DFT results

formula; case; theory; remark; cation Bader charge averaged over cation layer 1 (layer 1 at the positive polar face) [e]; cation Bader charge averaged over cation layer 2 (layer 1 at the positive polar face) [e]; cation Bader charge averaged over cation layer 3 (layer 1 at the positive polar face) [e]; cation Bader charge averaged over cation layer 4 (layer 1 at the positive polar face) [e]; cation Bader charge averaged over cation layer 5 (layer 1 at the positive polar face) [e]; cation Bader charge averaged over cation layer 6 (layer 1 at the positive polar face) [e]
polar o-phase (Pca21) HfO₂ (101) film with 6 layers of metal ions and vacuum on both sides; Ps along c, 1 × (F⁻ adsorbed on the + face, F replacing O on the − face) per cell of area 36 Å²; r2SCAN+rVV10; not checked against measurements; 2.62; 2.65; 2.66; 2.66; 2.66; 2.62